Computed values

V<sub>Rh</sub><sup>0</sup> in CsCl-type ScRh (Rh-rich limit, 32-atom supercell) was studied in DFT (PBEsol), where its ΔE<sub>f</sub> equals 2.44 eV. Within SevenNet-l3i5 (machine-learned potential), a neutral Li-on-Al antisite (site 2 of 2) in Pd3Li3Al2 in Pmm2 (32-atom cell, from the pure elements) is found to have a ΔE<sub>f</sub> of 0.44 eV. V<sub>Si</sub><sup>0</sup> in carborundum in P6<sub>3</sub>/mmc, #194 (C-rich limit, 48-atom supercell) was studied in DFT (PBE) (remark: doubtful: it includes the strain energy of another functional's geometry), where its ΔE<sub>f</sub> equals 2.80 eV. Within PET-OMat-S (machine-learned potential), a neutral Ge-on-C antisite (site 1 of 5) in Si6C5Ge in P1 (24-atom cell, from the pure elements) is found to have a ΔE<sub>f</sub> of 2.87 eV.